compound	space group	system	theory	result
orthorhombic GaNi	Cmcm, no. 63	at the lattice parameters of NbGa	r²SCAN	DOS within ~0.2 eV of E_F 0.602 states/eV per atom; average Fermi velocity 4.926 10⁵ m/s
monoclinic Al₂AsGa₂PSb₂	C2, no. 5	-	r²SCAN	cell volume per atom 25.1 Å³ per atom